Calculated properties

crystal, space group, case, functional, remark, result
(100)-oriented CoPtPdNi surface, I-4m2, film 5.6 angstroms in thickness, BLYP, -, DOS within ~0.2 eV of EF 1.443 states/eV per atom; maximum spin magnetic moment on a single atom 2.041 μB
(100)-oriented LaBiO3 surface, Pnma, film 12.9 angstroms in thickness, GGA-PBEsol, -, theoretical smallest direct gap 2.512 eV
LiH3N3C3O3Cl, R3m, -, PBE0, -, theoretical maximum bandgap in the neighbourhood of the Fermi energy 7.184 eV; theoretical gap between the highest occupied and lowest unoccupied levels 7.184 eV
(001)-oriented CsBeF3 surface, P212121, film 12.9 angstroms in thickness, HISS, doubtful: it includes the strain energy of another functional's geometry, surface formation energy 0.11 J/m^2
K2AuIBr4, C2/m, -, mBEEF, doubtful, effective mass of electrons 0.21 m0
FeSb2O6, -, "(100) film, about 9 Å thick, with S for the outermost O", r²SCAN, -, magnetization M 0.44 Bohr magnetons per atom
(101)-oriented LiYF4 surface, I41/a, film 9.3 angstroms in thickness, r²SCAN, doubtful: the cell's symmetry or starting geometry may have kept it from a lower structure, EA 1.00 eV
Al2TeS, P4/mmm, -, PET-OMat-S (machine-learned potential), -, atomic volume 21.8 Å^3/atom